DFT results

- Ge-centred dangling bond with O₂Ge back-bonds near the interface of GeO2 on Ge(001), model #2, 1.1 Å into the amorphous GeO2 from interface 1, total charge 0, reaction: Ge• + HCl → Ge-Cl + H: LC-ωPBE (remark: one path at one site in one model; the released atom ends up bonded, not free; may include a change elsewhere in the stack; not checked against measurements) apparent activation energy relative to the separated neutral dangling bond and gas-phase HCl 0.78 eV
- near-interface Si dangling bond backed by three C, Al2O3 on 4H-SiC(0001), 0.8 Å into the 4H-SiC from interface 1, the Si face, (0001), of 4H-SiC against Al2O3, total charge 0, reaction: Si• + HCl → Si-Cl + H: HSE06 (remark: one path at one site in one model; a doubtful saddle; no saddle lies above both ends; not checked against measurements) apparent activation energy relative to the separated neutral dangling bond and gas-phase HCl 1.22 eV
- dangling bond of N3≡Ga• type near the SiO2 interface with both polar faces of GaN, 0.7 Å into the GaN from interface 1, the Ga face, (0001), of GaN against SiO2, total charge 0, reaction: Ga• + HCl → Ga-Cl + H: r2SCAN (remark: one path at one site in one model; the released atom ends up bonded, not free; an end point may not be fully relaxed; more than one step, with one saddle converged; not checked against measurements) apparent activation energy relative to the separated neutral dangling bond and gas-phase HCl 1.26 eV
- SiO2 on Si0.5Ge0.5(001) strained to the silicon lattice, Si dangling bond (backed by two Si and one Ge, a model of the Pb1 centre) near the interface, 1.0 Å into the Si0.5Ge0.5 from interface 1, total charge 0, reaction: Si• + HCl → Si-Cl + H: HISS (remark: one path at one site in one model; a route with other bond changes is lower; not checked against measurements) apparent activation energy relative to the separated neutral dangling bond and gas-phase HCl 1.91 eV
- a Si dangling bond (backed by two O and one Si) near the interface of SiO2 on Si(111), 1.4 Å into the amorphous SiO2 from interface 1, total charge 0, reaction: Si• + HCl → Si-Cl + H: RPBE (remark: one path at one site in one model; the released atom ends up bonded, not free; more than one step, with one saddle converged; not checked against measurements) apparent activation energy relative to the separated neutral dangling bond and gas-phase HCl 1.18 eV